Crystal & Space group & System & Theory & Remark & CBM depth below vacuum [eV] & expt. \\
\hline
GaAl$_2$N$_3$ & Imm2, orthorhombic & (010)-oriented surface, t$_{film}$ = 14.1 Å & PBE+D3(BJ) & - & 3.31 & - \\
theta-Al$_2$O$_3$ & - & (100)-oriented surface, t$_{film}$ = 11.5 Å & HSE06@PBE & - & 2.07 & Al2O3 (amorphous): electron affinity = 3 eV \\
Al$_6$P$_3$As$_2$Sb & C2, monoclinic & (100)-oriented surface, t$_{film}$ = 18.0 Å & LAK & - & 4.23 & - \\
Bi2SeTe2 & R3m & sheet, 1 layer & rev-vdW-DF2 & doubtful & 5.02 & - \\
beta-SiC & - & (110)-oriented surface, H-capped slab of thickness 7.7 Å & r2SCAN+D3(BJ) & - & 2.87 & - \\
InAlO$_3$ & P6$_3$/mmc, hexagonal & (10$\bar{1}$0)-oriented surface, t$_{film}$ = 8.5 Å & r²SCAN & - & 3.93 & - \\
ordered Cd$_{0.5}$Hg$_{0.5}$S & R3m, rhombohedral & (11$\bar{2}$0)-oriented surface, t$_{film}$ = 8.3 Å & PBEsol & - & 4.65 & - \\
Ca$_2$NI & R$\bar{3}$m, rhombohedral & (11$\bar{2}$0)-oriented surface, t$_{film}$ = 3.8 Å & PBE & - & 1.96 & - \\